r2SCAN gives the (10-10) surface plane of Fe2P-type palladium silicide (16.8 Å film) a work function of 4.72 eV. In the lab, Pd2Si (P-62m) shows a work function of 5.1 eV.

rev-vdW-DF2 predicts that a two-dimensional crystal of MoTaO<sub>4</sub> (space group #6) (1 layer) has a cleavage energy of 0.30 J/m².

PBEsol predicts that CaY2Te2Se2 (space group P2/m) (remark: doubtful) has a mean electronic relative permittivity of 8.038 and a long-wavelength refractive index (mean over directions) of 2.835.

PET-OMat-S (machine-learned potential) gives Ni2GeSi (space group P21/m) a lowest optical phonon at the zone centre (negative if imaginary) of 120.3 cm⁻¹.

r²SCAN+rVV10 predicts that P at the O position (P<sub>O</sub>) (next to 2 Ti) in Ti<sub>2</sub>ZrBa<sub>3</sub>O<sub>9</sub> (space group #38) (11.1% P) (remark: doubtful: the moment doesn't fit the electron count, so bands are partly filled on this k-mesh) has a net spin moment of the cell of 0.714 μB and a largest spin moment on one atom of 0.286 μB.

PBE+D3(BJ) gives a two-dimensional crystal of Sn<sub>2</sub>Zn<sub>2</sub>Se<sub>3</sub>Te<sub>3</sub> (space group #8) (1 layer) a cleavage energy of 0.35 J/m².

PBE gives the (10-10) surface plane of CuBa (space group #194) (3.9 Å film) (remark: doubtful) a density of states within about 0.2 eV of the Fermi level of 0.910 states/eV per atom.

HSE06 predicts that Zn<sub>4</sub>Ge<sub>2</sub>SnSiN<sub>8</sub> (space group #1) has a calculated band gap of 2.86 eV.

r2SCAN predicts that a neutral missing Cl atom (V<sub>Cl</sub>) in hexagonal perovskite rubidium nickel chloride (30-atom cell) (remark: not the ground state) has a mean outward shift of the defect site's first shell of neighbours of 0.059 Å and a largest shift of a host atom of 0.147 Å.

HSE06 predicts that the (100) surface plane of Ti<sub>2</sub>CaSrO<sub>6</sub> (space group #121) (10.9 Å film) has a calculated band gap of 4.10 eV.

HSE06@PBE predicts that MgZn5O6 (space group C2) has a calculated band gap of 2.86 eV.

PBE predicts that Ge at the Ga position (Ge<sub>Ga</sub>) in Al<sub>3</sub>GaO<sub>6</sub> (space group #146) (1 in 4) has a lattice constant a of 4.892 Å, a lattice constant c of 13.28 Å, a mean distance from the doped site to its 6 nearest neighbours of 2.103 Å and a change in volume per atom of 1.101 %.

PBE+D3 gives a two-dimensional crystal of BiSbSe<sub>3</sub> (space group #160) (1 layer) (remark: doubtful: it includes the strain energy of another functional's geometry) a formation energy of -0.26 eV per atom.

PET-OMat-S (machine-learned potential) gives a neutral N vacancy (site 8 of 8) in Ge3Si3N8 (space group Cc) (28-atom cell, from the pure elements) a formation energy of 4.21 eV.

PET-OMat-S+D3(BJ) (machine-learned potential) gives a two-dimensional crystal of SnSiS<sub>2</sub>Se<sub>2</sub> (space group #6) (1 layer) a formation energy of -0.35 eV per atom.

LDA predicts that the (10-10) surface plane of yuanjiangite (SnAu) (7.5 Å film) (remark: doubtful) has a density of states within about 0.2 eV of the Fermi level of 0.600 states/eV per atom.

WC predicts that a neutral Ga vacancy (site 3 of 5) in InGa5P2As4 (space group P3m1) (36-atom cell, from the pure elements) (remark: doubtful: it includes the strain energy of another functional's geometry) has a formation energy of 1.38 eV.

LDA gives the (100) surface of beta-Ga2O3 (space group C2/m) (11.9 Å film) (remark: doubtful: it includes the strain energy of another functional's geometry) a surface energy of 0.80 J/m².

PBEsol gives the (11-20) surface plane of GeSi<sub>2</sub>C<sub>2</sub>Sn (space group #156) (7.0 Å film) an electron affinity of 4.31 eV.

HSE06@PBE gives the (11-20) surface of Li2SbNbO6 (space group R-3) (10.4 Å film) a calculated band gap of 3.93 eV.

r2SCAN predicts that GaAl4P5 (space group R3m) has a calculated smallest direct gap of 2.609 eV.

PBE+D3(BJ) predicts that MoSSe (space group #164) has a lattice constant a of 3.219 Å, a lattice constant c of 12.46 Å, a density of 6.149 g/cm³, a mean distance to the nearest neighbour of 2.445 Å and a mean spacing of the layers of 6.228 Å.

PBEsol predicts that the (11-20) surface of TiP (space group P63/mmc) (6.9 Å film) has a work function of 4.40 eV.

MACE-MPA-0 (machine-learned potential) gives the (111) surface plane of CuCo<sub>3</sub> (space group #221) (4.1 Å film) a surface energy of 1.87 J/m².